Calculated properties

La4Ga2O9 cuspidine
functional: HSE06
n-type Fermi surface complexity factor N_v*K* from HSE06: 1
HSE06 electron effective mass along the lightest direction: 0.53 m_e
m_e* (HSE06, heaviest direction): 0.54 m_e
min[E_CB2(k) − E_CB1(k)] for k near the CBM (HSE06): 0.83 eV
assured n-type complexity factor calculated with the HSE06 hybrid functional: 1
assured HSE06 electron DOS effective mass: 0.52 m_e

Bi3InO6 (Cmc21)
functional: HSE06
n-type Fermi surface complexity factor N_v*K* from HSE06: 0.9
HSE06 electron effective mass along the lightest direction: 0.56 m_e
m_e* (HSE06, heaviest direction): 0.87 m_e
min[E_CB2(k) − E_CB1(k)] for k near the CBM (HSE06): 0.42 eV
assured n-type complexity factor calculated with the HSE06 hybrid functional: 0.9
assured HSE06 electron DOS effective mass: 0.67 m_e

Sr3CdO4 (Pm-3m)
functional: HSE06
n-type Fermi surface complexity factor N_v*K* from HSE06: 1
HSE06 electron effective mass along the lightest direction: 0.24 m_e
m_e* (HSE06, heaviest direction): 0.24 m_e
assured n-type complexity factor calculated with the HSE06 hybrid functional: 1
assured HSE06 electron DOS effective mass: 0.24 m_e
smallest HSE06 direct gap between the first and second conduction bands near the band edge (up to 5 eV): 3.46 eV

Mg2SiO4 (Fd-3m, no. 227)
functional: HSE06
n-type Fermi surface complexity factor N_v*K* from HSE06: 1
HSE06 electron effective mass along the lightest direction: 0.41 m_e
m_e* (HSE06, heaviest direction): 0.41 m_e
min[E_CB2(k) − E_CB1(k)] for k near the CBM (HSE06): 1.89 eV
assured n-type complexity factor calculated with the HSE06 hybrid functional: 1
assured HSE06 electron DOS effective mass: 0.40 m_e

pyroxene-type BiGaO3
functional: HSE06
n-type Fermi surface complexity factor N_v*K* from HSE06: 1
HSE06 electron effective mass along the lightest direction: 0.37 m_e
m_e* (HSE06, heaviest direction): 0.44 m_e
min[E_CB2(k) − E_CB1(k)] for k near the CBM (HSE06): 1.45 eV
assured n-type complexity factor calculated with the HSE06 hybrid functional: 1
assured HSE06 electron DOS effective mass: 0.39 m_e

Mg2Sn3O8 (P6_3mc, no. 186)
functional: HSE06
n-type Fermi surface complexity factor N_v*K* from HSE06: 1
HSE06 electron effective mass along the lightest direction: 0.29 m_e
m_e* (HSE06, heaviest direction): 0.37 m_e
min[E_CB2(k) − E_CB1(k)] for k near the CBM (HSE06): 1.67 eV
assured n-type complexity factor calculated with the HSE06 hybrid functional: 1
assured HSE06 electron DOS effective mass: 0.31 m_e

spinel ZnGa2O4 (Fd-3m, no. 227)
functional: HSE06
n-type Fermi surface complexity factor N_v*K* from HSE06: 1
HSE06 electron effective mass along the lightest direction: 0.28 m_e
m_e* (HSE06, heaviest direction): 0.28 m_e
assured n-type complexity factor calculated with the HSE06 hybrid functional: 1
assured HSE06 electron DOS effective mass: 0.28 m_e
smallest HSE06 direct gap between the first and second conduction bands near the band edge (up to 5 eV): 3.57 eV

beta-Al2TiO5 (Cmcm, no. 63)
functional: HSE06
n-type Fermi surface complexity factor N_v*K* from HSE06: 1
HSE06 electron effective mass along the lightest direction: 1.72 m_e
m_e* (HSE06, heaviest direction): 4.16 m_e
min[E_CB2(k) − E_CB1(k)] for k near the CBM (HSE06): 0.00 eV
assured n-type complexity factor calculated with the HSE06 hybrid functional: 1
assured HSE06 electron DOS effective mass: 2.82 m_e

Cd2GeO4 (Pnma)
functional: HSE06
n-type Fermi surface complexity factor N_v*K* from HSE06: 1
HSE06 electron effective mass along the lightest direction: 0.30 m_e
m_e* (HSE06, heaviest direction): 0.33 m_e
min[E_CB2(k) − E_CB1(k)] for k near the CBM (HSE06): 1.69 eV
assured n-type complexity factor calculated with the HSE06 hybrid functional: 1
assured HSE06 electron DOS effective mass: 0.31 m_e

Ag2MgGeO4 (I-4)
functional: HSE06
n-type Fermi surface complexity factor N_v*K* from HSE06: 1
HSE06 electron effective mass along the lightest direction: 0.34 m_e
m_e* (HSE06, heaviest direction): 0.35 m_e
assured n-type complexity factor calculated with the HSE06 hybrid functional: 1
assured HSE06 electron DOS effective mass: 0.34 m_e
smallest HSE06 direct gap between the first and second conduction bands near the band edge (up to 5 eV): 4.69 eV

Cd2GaPN4 (I-4, no. 82)
functional: HSE06
n-type Fermi surface complexity factor N_v*K* from HSE06: 1
HSE06 electron effective mass along the lightest direction: 0.28 m_e
m_e* (HSE06, heaviest direction): 0.30 m_e
min[E_CB2(k) − E_CB1(k)] for k near the CBM (HSE06): 1.84 eV
assured n-type complexity factor calculated with the HSE06 hybrid functional: 1
assured HSE06 electron DOS effective mass: 0.28 m_e

YInO3 (P63cm)
functional: HSE06
n-type Fermi surface complexity factor N_v*K* from HSE06: 1
HSE06 electron effective mass along the lightest direction: 0.40 m_e
m_e* (HSE06, heaviest direction): 0.42 m_e
min[E_CB2(k) − E_CB1(k)] for k near the CBM (HSE06): 0.91 eV
assured n-type complexity factor calculated with the HSE06 hybrid functional: 1
assured HSE06 electron DOS effective mass: 0.40 m_e

Sr2Nb2O7 (Cmc2_1, no. 36)
functional: HSE06
n-type Fermi surface complexity factor N_v*K* from HSE06: 1.2
HSE06 electron effective mass along the lightest direction: 0.61 m_e
m_e* (HSE06, heaviest direction): 5.58 m_e
min[E_CB2(k) − E_CB1(k)] for k near the CBM (HSE06): 0.11 eV
assured n-type complexity factor calculated with the HSE06 hybrid functional: 1.2
assured HSE06 electron DOS effective mass: 1.46 m_e

rh-In2O3
functional: HSE06
n-type Fermi surface complexity factor N_v*K* from HSE06: 1
HSE06 electron effective mass along the lightest direction: 0.21 m_e
m_e* (HSE06, heaviest direction): 0.22 m_e
assured n-type complexity factor calculated with the HSE06 hybrid functional: 1
assured HSE06 electron DOS effective mass: 0.21 m_e
smallest HSE06 direct gap between the first and second conduction bands near the band edge (up to 5 eV): 4.38 eV

MgZrN2 (I4_1/amd, no. 141)
functional: HSE06
n-type Fermi surface complexity factor N_v*K* from HSE06: 1.5
HSE06 electron effective mass along the lightest direction: 0.20 m_e
m_e* (HSE06, heaviest direction): 1.39 m_e
min[E_CB2(k) − E_CB1(k)] for k near the CBM (HSE06): 2.11 eV
assured n-type complexity factor calculated with the HSE06 hybrid functional: 1.5
assured HSE06 electron DOS effective mass: 0.38 m_e

Ca2V2O7 (P-1, no. 2)
functional: HSE06
n-type Fermi surface complexity factor N_v*K* from HSE06: 0.3
HSE06 electron effective mass along the lightest direction: 32.67 m_e
min[E_CB2(k) − E_CB1(k)] for k near the CBM (HSE06): 0.02 eV
assured n-type complexity factor calculated with the HSE06 hybrid functional: 0.3
assured HSE06 electron DOS effective mass: 13.52 m_e
smallest HSE06 direct gap between the first and second conduction bands near the band edge (up to 5 eV): 0.02 eV